Simulation summary

compound	system	theory	remark	result
aqueous Si(OH)F2-CH2SiH3 + F⁻ reaction (Si-C cleavage, SiC or SiCO cluster model)	3 additional explicit water molecules, 1 M etchant, associative mechanism	ωB97M-V/SMD//B3LYP-D4	this method missed its lab check	reactant-complex free energy at 25 °C, referenced to the free reactants 12.9 kJ/mol; G_rel of the 1st TS (forming Si–F bond, 25 °C, zero at separated reactants) 23.0 kJ/mol; ΔG(separated reactants → intermediate adduct) at 25 °C 1.8 kJ/mol; Gibbs energy of the second transition state relative to the separated reactants (Si-O forms, Si-C breaks and H transfer, 25 °C) 137.8 kJ/mol; ΔG(separated reactants → product complex) at 25 °C -88.8 kJ/mol
cleavage of the Si–Si bond in the Si cluster model Si(OH)3-SiH3 by aqueous F⁻	6 additional explicit water molecules, 1 M etchant, associative mechanism	ωB97M-V/SMD//B3LYP-D4	this method missed its lab check	reactant-complex free energy at 25 °C, referenced to the free reactants 3.0 kJ/mol; G_rel of the 1st TS (forming Si–F bond, 25 °C, zero at separated reactants) 25.7 kJ/mol; free energy of intermediate 1 (adduct) at 25 °C with respect to the separated reactants 17.7 kJ/mol; Gibbs energy change from the separated reactants to transition state 2 (Si–Si bond scission) at 25 °C 39.4 kJ/mol; G(INT2) − G(separated reactants) at 25 °C (bond broken, new group on the center) 13.1 kJ/mol; ΔG(TS3, H transfer) vs. separated reactants at 25 °C 13.7 kJ/mol
aqueous Si-Ge scission with F⁻ as the etching species (SiH(GeH3)F-GeH3 cluster for SiGe)	3 additional explicit water molecules, 1 M etchant, associative mechanism	ωB97M-V/C-PCM//B3LYP-D4	this method missed its lab check	reactant-complex free energy at 25 °C, referenced to the free reactants 32.4 kJ/mol; free energy of intermediate 1 (adduct) at 25 °C with respect to the separated reactants -3.6 kJ/mol; free energy of the second transition state (Si–Ge bond breaking) relative to the isolated reactants at 25 °C 26.0 kJ/mol; G(INT2) − G(separated reactants) at 25 °C (bond broken, new group on the center) 19.8 kJ/mol; ΔG(INT3) vs. separated reactants (bond broken, new group on the center, 25 °C) 21.8 kJ/mol; relative Gibbs energy of TS4 (hydrogen transfer, 25 °C, separated reactants taken as zero) 20.1 kJ/mol
the aqueous cleavage of the Si-Si bond of Si(OH)3-SiH3 (a cluster model of silicon) by HF2⁻	2 further explicit waters, etchant at 1 mol/L, associative path	PBE0-D3(BJ)/SMD//B3LYP-D4	this method missed its lab check	reactant-complex free energy at 25 °C, referenced to the free reactants 2.6 kJ/mol; G_rel of the 1st TS (forming Si–F bond, 25 °C, zero at separated reactants) 52.3 kJ/mol; ΔG(separated reactants → intermediate adduct) at 25 °C 29.1 kJ/mol; G_rel(TS2) for Si-Si scission and H transfer (T = 25 °C, isolated reactants = 0) 54.3 kJ/mol; ΔG(separated reactants → product complex) at 25 °C -94.0 kJ/mol
H3O⁺-promoted acid hydrolysis of the Si–N bond at the Si(NH2)2-NH unit of the silicon nitride model ring Si(NH2)2NH(SiH2NH) in water	3 additional explicit water molecules, 1 M etchant, associative mechanism	ωB97M-V/C-PCM//B3LYP-D4	this method missed its lab check	reactant-complex free energy at 25 °C, referenced to the free reactants -17.4 kJ/mol; G_rel of the 1st TS (forming Si–O bond, 25 °C, zero at separated reactants) -2.5 kJ/mol; free energy of intermediate 1 (adduct) at 25 °C with respect to the separated reactants -8.0 kJ/mol; G_rel of intermediate 2 (adduct, 25 °C, reference: reactants at infinite separation) -1.2 kJ/mol; Gibbs energy of the third reaction intermediate (adduct) minus the summed Gibbs energies of the individual reactants at 25 °C -67.2 kJ/mol; ΔG‡ of TS4 measured from the separated reactants at 25 °C (step with 2 H transfers) -45.9 kJ/mol
wet-etch reaction in which aqueous OH⁻ breaks the Si-Si bond of silicon modeled as a Si(SiH3)2(OH)-SiH3 cluster	3 additional explicit water molecules, 1 M etchant, associative mechanism	PBE0-D3(BJ)/SMD//B3LYP-D4	this method missed its lab check	reactant-complex free energy at 25 °C, referenced to the free reactants -17.2 kJ/mol; G(TS1) − G(separated reactants) for Si–O bond formation with H transfer at 25 °C 39.4 kJ/mol; free energy of intermediate 1 (adduct) at 25 °C with respect to the separated reactants 16.0 kJ/mol; Gibbs energy change from the separated reactants to transition state 2 (Si–Si bond scission) at 25 °C 37.6 kJ/mol; G(INT2) − G(separated reactants) at 25 °C (bond broken, new group on the center) 10.4 kJ/mol; ΔG(TS3, H transfer) vs. separated reactants at 25 °C 7.8 kJ/mol
aqueous cleavage of the Si-O bond of Si(C3H7)(OH)2-OSiH3 (a cluster model of a low-k film or a silane's monolayer) by F⁻	3 additional explicit water molecules, 1 M etchant, associative mechanism	PBE0-D3(BJ)/SMD//B3LYP-D4	this method missed its lab check	reactant-complex free energy at 25 °C, referenced to the free reactants 20.2 kJ/mol; G_rel of the 1st TS (forming Si–F bond, 25 °C, zero at separated reactants) 66.1 kJ/mol; ΔG(separated reactants → intermediate adduct) at 25 °C 52.2 kJ/mol; free energy of the second transition state (Si–O bond breaking) relative to the isolated reactants at 25 °C 70.7 kJ/mol; ΔG(separated reactants → product complex) at 25 °C 30.1 kJ/mol
acid hydrolysis of the Al–N bond in the AlN cluster model Al(OH)2(H2O)-NHAl(OH)2(H2O) by aqueous H3O⁺	microsolvated by 3 additional H2O, c(etchant) = 1 mol/L, bond hydrolysis	ωB97M-V/C-PCM//B3LYP-D4	this method missed its lab check; includes the metal's uptake of water; the metal may hold too few waters; forms with a further bridge, which can be much lower, were left out	reactant-complex free energy at 25 °C, referenced to the free reactants -33.7 kJ/mol; relative Gibbs free energy of the Al–N cleavage TS at 25 °C (separated reactants = 0) 18.9 kJ/mol; ΔG(separated reactants → product complex) at 25 °C -69.6 kJ/mol
aqueous reaction Si(OH)2NH(SiH2NH)3 (ring cluster model of silicon nitride) + HF2⁻ with Si–N cleavage at Si(OH)2-NH	3 additional explicit water molecules, 1 M etchant, associative mechanism	r2SCAN-D4/SMD//B3LYP-D4	this method missed its lab check	reactant-complex free energy at 25 °C, referenced to the free reactants 7.8 kJ/mol; G_rel of the 1st TS (forming Si–F bond, 25 °C, zero at separated reactants) 34.7 kJ/mol; free energy of intermediate 1 (adduct) at 25 °C with respect to the separated reactants 20.8 kJ/mol; free energy of the second transition state (2 hydrogen transfers) with respect to the isolated reactants at 25 °C 39.4 kJ/mol; G_rel of intermediate 2 (adduct, 25 °C, reference: reactants at infinite separation) 9.7 kJ/mol; Gibbs energy of the third reaction intermediate (adduct) minus the summed Gibbs energies of the individual reactants at 25 °C 12.6 kJ/mol
water attack facilitated by H3PO4(aq) on the SiN_x model cluster Si(NHSiH3)2(NH2)-NHSiH3 with rupture of the Si–N bond	3 additional explicit water molecules, 1 M etchant, associative mechanism	ωB97M-V/C-PCM//B3LYP-D4	this method missed its lab check	reactant-complex free energy at 25 °C, referenced to the free reactants 3.8 kJ/mol; G_rel of the 1st TS (forming Si–O bond, 25 °C, zero at separated reactants) 41.7 kJ/mol; free energy of intermediate 1 (adduct) at 25 °C with respect to the separated reactants 26.1 kJ/mol; free energy of the second transition state (2 hydrogen transfers) with respect to the isolated reactants at 25 °C 43.2 kJ/mol; G_rel of intermediate 2 (adduct, 25 °C, reference: reactants at infinite separation) 4.4 kJ/mol; relative Gibbs energy of TS3 (Si-N scission, 25 °C, separated reactants = 0) 6.3 kJ/mol
aqueous oxidation of the Si-B bond of SiH2(OH)-BH3⁻ (a cluster model of boron-doped silicon) by H2O2	one-step oxidation, [etchant] = 1 M, 3 extra explicit H2O	ωB97M-V/C-PCM//B3LYP-D4	this method missed its lab check	reactant-complex free energy at 25 °C, referenced to the free reactants 16.9 kJ/mol; ΔG(separated reactants → product complex) at 25 °C -471.6 kJ/mol
the aqueous oxidation of the Si-Si bond of Si(SiH3)(NH2)(OH)-SiH3 (a cluster model of silicon with nitrogen) by peracetic acid	3 further explicit waters, etchant at 1 mol/L, multistep oxidation	ωB97M-V/SMD//B3LYP-D4	this method missed its lab check	reactant-complex free energy at 25 °C, referenced to the free reactants 23.8 kJ/mol; G_rel of the 1st TS (forming Si–O bond, 25 °C, zero at separated reactants) 42.3 kJ/mol; ΔG(separated reactants → intermediate adduct) at 25 °C -9.2 kJ/mol; Gibbs energy of the second transition state relative to the separated reactants (2 Si-O bonds form, Si-Si breaks and O-O breaks, 25 °C) 26.8 kJ/mol; ΔG(separated reactants → product complex) at 25 °C -551.5 kJ/mol
aqueous-phase germanium–silicon bond oxidation of Ge(SiH3)(OH)2-SiH3 (a model cluster for SiGe) with H2O2 as the oxidant and F⁻ present	microsolvated by 3 additional waters, 1 M etchant with its components preassociated, oxidation via a stepwise route	LC-ωPBE-D3(BJ)/SMD//B3LYP-D4	this method missed its lab check	reactant-complex free energy at 25 °C, referenced to the free reactants 16.1 kJ/mol; Gibbs free energy of the first intermediate (bond intact) relative to the separated reactants at 25 °C 21.7 kJ/mol; Gibbs energy of the second transition state relative to the separated reactants (Si-O forms, Ge-Si breaks and H transfer, 25 °C) 65.5 kJ/mol; ΔG(separated reactants → intermediate 2) at 25 °C (bond cleavage with no replacement) 34.7 kJ/mol; relative Gibbs energy of TS3 (Si-F scission, 25 °C, separated reactants = 0) 88.3 kJ/mol; Gibbs energy of the third intermediate relative to the separated reactants (with the bond broken and nothing in its place, 25 °C) 65.4 kJ/mol
the aqueous cleavage of the Ga-O bond of [Ga(OH)3-OSi(OH)3]⁻ (a cluster model of a silicate of Ga) by HF2⁻	3 further explicit waters, etchant at 1 mol/L, a path on which the metal first binds the new group	PBE0-D3(BJ)/SMD//B3LYP-D4	this method missed its lab check; continuum solvation is poor at so high a charge; includes the metal's uptake of water; the metal may hold too few waters; forms with a further bridge, which can be much lower, were left out	reactant-complex free energy at 25 °C, referenced to the free reactants -3.7 kJ/mol; G(TS1) − G(separated reactants) for Ga–F bond formation with H transfer at 25 °C 18.2 kJ/mol; G_rel of the 1st intermediate (intact bond, new metal-bound group other than H2O, T = 25 °C, referenced to separated reactants) -8.1 kJ/mol; relative free energy of TS2 at 25 °C (Ga-F bond formation, separated reactants taken as zero) 7.5 kJ/mol; G(INT2) − G(separated reactants) at 25 °C (bond intact, new non-aqua ligand on the metal) -0.3 kJ/mol; relative Gibbs energy of TS3 (Ga-O scission, 25 °C, separated reactants = 0) 35.1 kJ/mol
Si–O bond-breaking reaction of the SiO2 model cluster Si(OSiH3)(OH)2-OSiH3 with AcOH in water	3 additional explicit water molecules, 1 M etchant, associative mechanism	PBE0-D3(BJ)/SMD//B3LYP-D4	this method missed its lab check	reactant-complex free energy at 25 °C, referenced to the free reactants 13.8 kJ/mol; G_rel of the 1st TS (forming Si–O bond, 25 °C, zero at separated reactants) 72.7 kJ/mol; free energy of intermediate 1 (adduct) at 25 °C with respect to the separated reactants 69.0 kJ/mol; G_rel of intermediate 2 (adduct, 25 °C, reference: reactants at infinite separation) 72.8 kJ/mol; relative Gibbs energy of TS3 (Si-O scission, 25 °C, separated reactants = 0) 81.5 kJ/mol; ΔG(separated reactants → product complex) at 25 °C 46.5 kJ/mol
the aqueous cleavage of the Ga-As bond of Ga(OH)2(H2O)-AsH2 (a cluster model of GaAs) by water	no further explicit waters, etchant at 1 mol/L, hydrolysis	r2SCAN-D4/SMD//B3LYP-D4	this method missed its lab check; includes the metal's uptake of water; the metal may hold too few waters	reactant-complex free energy at 25 °C, referenced to the free reactants 0.8 kJ/mol; Gibbs energy of the first transition state relative to the separated reactants (2 H transfers, 25 °C) 76.3 kJ/mol; free energy of the intermediate with respect to the isolated reactants at 25 °C (bond unbroken, no new group on the metal center except water) 22.4 kJ/mol; ΔG(separated reactants → product complex) at 25 °C 16.8 kJ/mol